DFT results

Formula; Case; Functional; Remark; Electronic reaction energy [eV]; Reaction free energy with each gas at 1 bar (200 °C) [eV]; Reaction free energy with each gas at 1 bar (300 °C) [eV]; Reaction free energy with each gas at 1 bar (400 °C) [eV]
MoCl4(g) + 2/3 (CH3)2NNH2(g) → Mo(s) + 4/3 HCN(g) + 4 HCl(g); -; optB88-vdW//rev-vdW-DF2; this method missed its lab check, putting depositions too far uphill; 2.68; -0.16; -0.65; -1.14
reaction IrH(PF3)4(g) + 5/2 [AlI3]2(g) + 13 H2(g) → IrAl(s) + 4 AlF3(g) + 4 PH3(g) + 15 HI(g); -; r2SCAN+rVV10//rev-vdW-DF2; this method missed its lab check, putting depositions too far uphill; 8.45; 2.12; 0.92; -0.23
reaction Ir(acac)(CO)2(g) → Ir(s) + C2H4(g) + 1/2 C2H2(g) + 4 CO(g) + H2(g); acac: acetylacetonate; RPBE//rev-vdW-DF2; this method missed its lab check, putting depositions too far uphill; 5.19; 0.70; -0.11; -0.92
reaction Ru(acac)2(CO)2(g) + 8 O2(g) → Ru(s) + 10 CO2(g) + 2 CO(g) + 7 H2(g); acac: acetylacetonate; r2SCAN+rVV10//rev-vdW-DF2; this method missed its lab check, putting depositions too far uphill; -26.56; -33.80; -35.04; -36.29
reaction TiBr4(g) + 4 SiH3N(CH3)2(g) → TiSi2(s) + 4 CH3NCH2(g) + 2 SiBr2(g) + 8 H2(g); -; optB88-vdW//rev-vdW-DF2; this method missed its lab check, putting depositions too far uphill; 8.81; 2.34; 1.20; 0.05
reaction Sc(N(CH3)2)3(g) + 3 Al(CH3)3(g) → Al3Sc(s) + 3 CH3NCH2(g) + 3 C2H6(g) + 3 CH4(g); -; optB88-vdW//rev-vdW-DF2; this method missed its lab check, putting depositions too far uphill; -0.67; -2.83; -3.28; -3.71
reaction Rh(CH2CHCH2)3(g) + 3/2 H2(g) → Rh(s) + 3 CH3CHCH2(g); -; RPBE//rev-vdW-DF2; this method missed its lab check, putting depositions too far uphill; -2.39; -3.03; -3.21; -3.38
reaction Ti(N(CH3)2)4(g) + 3 Al(CH3)3(g) + 5/2 H2(g) → Al3Ti(s) + 4 CH3NCH2(g) + 9 CH4(g); -; rev-vdW-DF2; this method missed its lab check, putting depositions too far uphill; -1.02; -4.26; -4.95; -5.62
reaction Ni(PF3)4(g) + 1/2 [AlI3]2(g) + 3/2 H2(g) → NiAl(s) + 4 PF3(g) + 3 HI(g); -; r2SCAN+rVV10//rev-vdW-DF2; this method missed its lab check, putting depositions too far uphill; 4.71; 1.38; 0.77; 0.16
the reaction Pt(CH3)3Cp(g) + SiH4(g) → PtSi(s) + CpH(g) + 3/2 C2H4(g) + 3 H2(g); -; optB88-vdW//rev-vdW-DF2; this method missed its lab check, putting depositions too far uphill; -1.21; -3.54; -3.95; -4.37
gas-to-solid reaction forming one RuAl6(s) from Ru(CO)4(g) and 6 Al(CH3)3(g), with 4 CO(g) and 18 CH3(g) as by-products; -; r2SCAN+rVV10//rev-vdW-DF2; this method missed its lab check, putting depositions too far uphill; 28.82; 17.79; 15.84; 13.92
reaction 1/2 [NiCl2]2(g) + 3/4 Si2H6(g) → NiSi(s) + 1/2 SiCl4(g) + 9/4 H2(g); -; rev-vdW-DF2; this method missed its lab check, putting depositions too far uphill; -3.76; -4.28; -4.37; -4.47
reaction 3 Rh(CH2CHCH2)(CO)2(g) + 8 SiH3Cl(g) → Rh3Si4(s) + 3 CH3CHCH2(g) + 4 SiCl2(g) + 6 CO(g) + 21/2 H2(g); -; r2SCAN+rVV10//rev-vdW-DF2; this method missed its lab check, putting depositions too far uphill; 2.86; -5.19; -6.73; -8.28
reaction Ni(CH2CHCH2)Cp(g) + 3 AlH3(N(CH3)3)(g) → NiAl3(s) + 3/2 CpH(g) + 3 N(CH3)3(g) + 4 H2(g) + 1/2 CH4(g); -; r2SCAN+rVV10//rev-vdW-DF2; this method missed its lab check, putting depositions too far uphill; -2.29; -5.27; -5.87; -6.46
reaction TaCp(CO)4(g) + 2 SiCl4(g) + 13/2 H2(g) → TaSi2(s) + 5/2 C2H4(g) + 4 CO(g) + 8 HCl(g); -; RPBE//rev-vdW-DF2; this method missed its lab check, putting depositions too far uphill; 7.08; 3.14; 2.29; 1.46
reaction Co(EtCp)2(g) + 2/3 Si3H8(g) → CoSi2(s) + 2 cyclo[C(CHCH3)CHCHCHCH](g) + 11/3 H2(g); -; r2SCAN+rVV10//rev-vdW-DF2; this method missed its lab check, putting depositions too far uphill; 0.63; -2.09; -2.57; -3.06
the reaction 2 CoCp(CO)2(g) + 1/2 Si2Cl6(g) + 5/2 H2(g) → Co2Si(s) + 2 CpH(g) + 4 CO(g) + 3 HCl(g); -; RPBE//rev-vdW-DF2; this method missed its lab check, putting depositions too far uphill; 3.78; 0.76; 0.16; -0.43
reaction Ni2Si(s) + SiH4(g) → 2 NiSi(s) + 2 H2(g); -; rev-vdW-DF2; not checked against measurements; -0.60; -1.09; -1.18; -1.27
the reaction 51/13 Al3Ta(s) + Ta(N(CH3)2)5(g) → 22/13 Al4C3(s) + 5 AlN(s) + 64/13 TaC(s) + 15 H2(g); -; optB88-vdW//rev-vdW-DF2; this method missed its lab check, putting depositions too far uphill; -15.45; -26.16; -27.67; -29.23
the reaction 3 Mo(CO)6(g) + SiH3CH3(g) → Mo3Si(s) + 18 CO(g) + H2(g) + CH4(g); -; optB88-vdW//rev-vdW-DF2; this method missed its lab check, putting depositions too far uphill; 13.76; 2.08; -0.15; -2.34
reaction 2 RuCp2(g) + 3 SiH3N(CH3)2(g) → Ru2Si3(s) + 3 CH3NCH2(g) + 10 C2H2(g) + 6 H2(g); -; rev-vdW-DF2; this method missed its lab check, putting depositions too far uphill; 21.96; 10.23; 8.11; 5.97
reaction MoBr4(gas) + 4/3 Si3H8(gas) ⟶ MoSi2(solid) + 2 SiBr2(gas) + 16/3 H2(gas); -; optB88-vdW//rev-vdW-DF2; this method missed its lab check, putting depositions too far uphill; -1.01; -3.81; -4.32; -4.85
the reaction Ru(EtCp)2(g) + Al(C2H5)3(g) → RuAl(s) + 2 cyclo[C(CHCH3)CHCHCHCH](g) + 3/2 C2H4(g) + 3/2 C2H6(g) + H2(g); -; optB88-vdW//rev-vdW-DF2; this method missed its lab check, putting depositions too far uphill; 1.36; -1.77; -2.35; -2.91
the reaction 16 TiAl(s) + Al(CH3)3(g) → 17/2 TiAl2(s) + 9/2 TiH2(s) + 3 TiC(s); -; optB88-vdW//rev-vdW-DF2; this method missed its lab check, putting depositions too far uphill; -9.55; -8.13; -7.73; -7.33
reaction 2 Al(CH3)2Cl(g) + 1/3 [CuI]3(g) → Cu(s) + Al(CH3)2I(g) + Al(CH3)Cl2(g) + CH3(g); -; rev-vdW-DF2; this method missed its lab check, putting depositions too far uphill; 1.01; 0.57; 0.49; 0.42
the reaction 10/3 RuAl(s) + [RuF5]2(g) → 10/3 AlF3(s) + 16/3 Ru(s); -; RPBE//rev-vdW-DF2; this method missed its lab check, putting depositions too far uphill; -20.86; -19.27; -18.97; -18.65
reaction 3/2 RhSi(s) + Rh(C2H4)2Cp(g) → 1/2 Rh5Si3(s) + 23/4 C(s) + 13/4 CH4(g); -; r2SCAN+rVV10//rev-vdW-DF2; this method missed its lab check, putting depositions too far uphill; -5.41; -6.74; -7.00; -7.24
the reaction 4 Mo(s) + N2H4(g) → 2 Mo2N(s) + 2 H2(g); -; RPBE//rev-vdW-DF2; not checked against measurements; -1.28; -2.22; -2.32; -2.42
the reaction Ti(CH3CH(CH3)O)4(g) + Al(CH3CH(CH2)CH3)3(g) → TiAl(s) + 47/16 CH3C(CH2)CH3(g) + 15/4 CH3CH(CH3)OH(g) + 1/4 CH3CHCH2(g) + 1/4 CO(g); -; optB88-vdW//rev-vdW-DF2; this method missed its lab check, putting depositions too far uphill; 6.70; 2.55; 1.75; 0.95
the reaction 2 Sc(MeCp)3(g) + Al(N(CH3)2)3(g) → Sc2Al(s) + 6 cyclo[C(CH2)CHCHCHCH](g) + 3/2 C2H2(g) + 3 HCN(g) + 9 H2(g); -; RPBE//rev-vdW-DF2; this method missed its lab check, putting depositions too far uphill; 21.07; 7.16; 4.81; 2.44
reaction 2 NiCp2(g) + Si2H6(g) → Ni2Si(s) + cyclo[CH(SiH3)CHCHCHCH](g) + 3 CpH(g); -; r2SCAN+rVV10//rev-vdW-DF2; this method missed its lab check, putting depositions too far uphill; -2.99; -3.47; -3.60; -3.72
the reaction TiSi2(s) + SiCl4(g) → 3 Si(s) + TiCl4(g); -; optB88-vdW//rev-vdW-DF2; this method missed its lab check, putting depositions too far uphill; -0.70; -0.78; -0.79; -0.81